Calculations on polar orthorhombic (Pca21) ZrO2 with La on 3.12% of the cation sites, Sc on 3.12% of the cation sites and compensating vacancies on 1.56% of the O sites (stress-free, one quasi-random Zr30LaScO63 cell, single domain, axis 1 the long one and 3 along the polarization as counted from fluorite) with DFT-PBEsol (remark: not checked against measurements) yield a d33 of -2.6 pm/V, a d31 of -1.7 pm/V, a d32 of -3.9 pm/V, a d15 of -3.1 pm/V, a d24 of 9.0 pm/V and a d33,f of a substrate-clamped film along the c axis of -4.40 pm/V.
With rev-vdW-DF2, we obtain for SiH2I adsorbed on silicon-terminated CoSi2(111) with a precoverage of 3.4 ethylcyclopentadienyl per nm² (surface cell area 1.49 nm²) (remark: the layer rearranges into a higher form than its reference, and a lower one may exist; the layer has a lower arrangement that the search missed) a sum of net atomic Bader charges over the adsorbate of -0.28 e, a ΔΦ_ads of 0.25 eV and a highest harmonic vibrational frequency of the adsorbate of 2185 cm-1.
Calculations on a C atom (bonded to 2 F and 2 C; one of 4 alike) of intact adsorbed octafluorocyclobutane on hydroxylated m-ZrO2(-111) slab with 4.5 bridge-bonded OH per nm² of surface (adsorbed at a surface density of 0.75 × 10¹⁴ per cm²) with r²SCAN on r²SCAN+rVV10 geometries yield an atoms-in-molecules (AIM) charge on C in the ground state of 1.31 e, a Q_Bader of C (final state, incl. core-hole charge) of 0.41 e, a Bader electrons gained by the adsorbate upon core-hole creation (overestimates the charge transfer) of 0.06 and a peak-to-peak variation of the initial-state carbon 1s shift among like atoms of 0.20 eV.
With r²SCAN+rVV10, we obtain for a C atom (in C4H10Al; bonded to 3 H and C; C-C 1.53 Å) of the adsorbed product of the step O-H* + AlEt3 → O-AlEt2* + C2H6 on amorphous Ta2O5 surface with OH at an areal density of 4.7 nm⁻² (adsorbed at a surface density of 0.79 × 10¹⁴ per cm²) (remark: one small patch, and a learned potential made the glass; the surface is metastable, as it has a lower form; the product may have lower forms) a min. C-H bond distance of 1.09 angstrom, a length of the longest carbon–hydrogen bond of 1.10 angstrom and a z − z(top heavy atom of the adsorbate-free surface) of 0.5 angstrom.
Calculations on indium substituting for hafnium near the interface of amorphous HfO2 on amorphous In3GaZn2O8 (layer: amorphous HfO2, distance from interface 2: 1.2 Å, bonded atoms: 6 O) with hybrid DFT (HSE06) (remark: one site in one model) yield a net spin polarization N↑ − N↓ in charge state 0 of 1 μB, a distance from the In atom to its nearest bonded neighbor, O, in the 0 charge state of 2.073 angstrom, an IAO atomic charge of In for the defect in charge state 0 of 1.14 e and a largest atomic Hirshfeld spin population, on O, charge state 0 of 0.65 μB.
Calculations on the band of the O-H stretch of OH bonded to Si (one mode per cell) at the reacting site before the step B-O-H* + Hf(NMe2)4 → B-O-Hf(NMe2)3* + HNMe2 (earlier: BCl3 binds at O-H and loses Cl as HCl, then H2O replaces the grafted group's Cl with OH, releasing HCl (twice)) on OH-terminated α-cristobalite SiO2(101) with 4.9 single Si-OH groups per nm² (cell area 1.6 nm²) with r²SCAN+rVV10 (remark: not checked against measurements) yield an integrated IR absorption intensity per cell, polarised along the surface normal of 18 km/mol.
With PW6B95-D3(BJ)//ωB97X-D3(BJ), we obtain for the oxidative addition Ir(CH2CHCH2)(CO)3(g) + H2(g) → IrH2(CH2CHCH2)(CO)3(g) (remark: the same calculation in ωB97M-V missed its lab check on transition metals' reaction enthalpies) a molar reaction enthalpy Δ_rH at T = 298 K of 0.0 kJ mol⁻¹.
Calculations on a surface Cu atom (bonded to 9 Cu, and to C of the adsorbate; level with the adsorbate-free surface's top heavy atom) beside the adsorbed product of the step C5H5* → C5H4* + H* (earlier: Cp is adsorbed alone) on clean Cu(111) (adsorbed at a surface density of 1.14 × 10¹⁴ per cm²) with PBEsol ΔSCF on r²SCAN+rVV10 geometries (remark: its lab check passed, but had no case like this; the product may have lower forms) yield a Cu 2p3/2 BE (vs. E_F, one-point calibration to experiment) of 932.82 eV and a Cu 2p3/2 chemical shift referenced to the substrate's own Cu 2p3/2 line of 0.01 eV.